Simulation summary

| Crystal | Symmetry | Case | Method | Remark | Result |
|---|---|---|---|---|---|
| SbTeTh | No. 129 | La incorporated on the Th sublattice (LaTh), 1 in 8 | r2SCAN+D3(BJ)-ATM | - | density of states within about 0.4 eV of the Fermi energy 0.380 states/eV per atom |
| IrCo2NiAl4 intermetallic | No. 123 | Fe incorporated on the Ni sublattice (FeNi), 1 in 4 | LDA | - | density of states within about 0.4 eV of the Fermi energy 0.460 states/eV per atom; maximum site-projected spin moment 0.002 μB |
| Mo6TlSe8 | R-3 | - | PBEsol | - | density of states within about 0.4 eV of the Fermi energy 0.519 states/eV per atom |
| PtPdSi2 (platinum palladium silicide) | No. 31 | Ga incorporated on the Si sublattice (GaSi) (site 2 of 2), 12.5% Ga | PBEsol | - | density of states within about 0.4 eV of the Fermi energy 0.232 states/eV per atom |
| GaSn intermetallic | No. 119 | Zn incorporated on the Sn sublattice (ZnSn), 1 in 16 | PBE | - | density of states within about 0.4 eV of the Fermi energy 0.547 states/eV per atom |
| 1T'-MoTe2 | - | neutral missing Te atom (VTe) (site 1 of 4), 24-atom cell | r2SCAN+D3(BJ) | - | density of states within about 0.4 eV of the Fermi energy 0.370 states/eV per atom |
| Mn2NiAuSb2 | R3m | neutral Au-on-Ni antisite, 24-atom cell | PBEsol | - | density of states within about 0.4 eV of the Fermi energy 0.370 states/eV per atom; spin polarization around the Fermi energy -8.26 %; total magnetic moment per cell 35.69 μB; maximum site-projected spin moment 3.971 μB |
| Pd4SnPbGe2 (palladium tin lead germanide) | No. 9 | - | PBE | - | density of states within about 0.4 eV of the Fermi energy 0.289 states/eV per atom |
| TiTaNbC3 (titanium tantalum niobium carbide) | No. 156 | neutral missing Ta atom (VTa), 24-atom cell | PBE+rVV10L | - | density of states within about 0.4 eV of the Fermi energy 0.285 states/eV per atom |
| CGeSi2 | No. 156 | neutral missing Si atom (VSi) (next to 4 Ge), 32-atom cell | r2SCAN+D3(BJ)-ATM | doubtful | density of states within about 0.4 eV of the Fermi energy 0.121 states/eV per atom |
| Ta3C2Si | P63/mmc | B substituting for C, 25% B | PBE+SOC | - | density of states within about 0.4 eV of the Fermi energy 0.384 states/eV per atom |
| ordered HfSe1.25Te0.75 | No. 8 | P incorporated on the Se sublattice (PSe) (site 3 of 5), 20% P | SCAN | - | density of states within about 0.4 eV of the Fermi energy 0.266 states/eV per atom |